Computed values

At the ωB97M-V/C-PCM//B3LYP-D4 with no outer waters level, the formation of [Ru(C2H3O2)3(H2O)3] from [Ru(C2H3O2)2(H2O)4]⁺ and C2H3O2⁻ in aqueous solution with loss of H2O (ligand, in any protonation state: acetate) (remark: the same calculation in ωB97M-V/SMD missed its lab check) shows a log10 of the stability constant at 25 °C of 16.6.